CsCN in Pmmn by DFT (LDA) → lowest optical phonon at the zone centre (negative if imaginary) -29.68 cm⁻¹, mean electronic relative permittivity 2.306, long-wavelength refractive index (mean over directions) 1.519
CsCl-type AgLi in Pm-3m, on the lattice of AgZn by DFT-PBEsol → density of states within about 0.2 eV of the Fermi level 0.298 states/eV per atom, mean Fermi velocity 10.14 10⁵ m/s
PtCoMnHf in Pmmm, (001) in-plane biaxial strain of -0.5% by DFT-r2SCAN → density of states within about 0.2 eV of the Fermi level 0.411 states/eV per atom, mean Fermi velocity 4.409 10⁵ m/s, spin polarisation near the Fermi level -71.57 %, largest spin moment on one atom 3.615 μB
Ag₂Nb₅ in I4/mmm, (110) in-plane biaxial strain of +2.4% by DFT-r2SCAN → strain normal to the (110) plane -2.604 %
SnGa₂ZnO₆ in R3 by DD-r²SCANH → theoretical smallest direct gap 4.692 eV, median energy of the optical transitions 12.36 eV
Hf3GaC in Pm-3m by DFT (LDA) → volume 17 Å³ per atom
AlB2-type niobium diboride, shear strain of +2.25% between the [11̄00] and [112̄0] directions by DFT-r2SCAN → density of states within about 0.2 eV of the Fermi level 0.336 states/eV per atom, mean Fermi velocity 8.380 10⁵ m/s, energy relative to the unstrained cell 3.622 meV/atom, shear stress 5.611 GPa
Ac₂ZnO₄ in I4/mmm, (001) in-plane biaxial strain of +1% by r²SCAN+SOC → theoretical band gap 1.5 eV
SnZnS in P3m1 by RPA@r²SCAN → formation energy -0.3 eV per atom
NiCuCo₈Ir₂ in C2 by DFT-PBEsol → mean distance from the Cu site to its 12 nearest neighbours 2.526 Å
Pb₂FeC₆N₆ in P3̄ by DFT (LDA) → volume 15 Å³ per atom
Sb4Se3 in R-3m by PET-OMAD-S+D3(BJ) (machine-learned potential) → bulk modulus 49 GPa
CrB-type niobium monoboride, -1% [100] uniaxial strain by DFT-r2SCAN → density of states within about 0.2 eV of the Fermi level 0.229 states/eV per atom, mean Fermi velocity 6.232 10⁵ m/s, energy relative to the unstrained cell 1.546 meV/atom, uniaxial stress, positive in tension -4.434 GPa
In3Ga4BAs8 in P3m1 by PET-OMAD-S (machine-learned potential) → lowest optical phonon at the zone centre (negative if imaginary) 24.81 cm⁻¹
Nb2SnVS8 in Pmm2 by rVV10 → density of states within about 0.4 eV of the Fermi level 0.468 states/eV per atom, largest spin moment on one atom 1.054 μB
TiSb4 in Ibam by DFT (LDA) → volume 24 Å³ per atom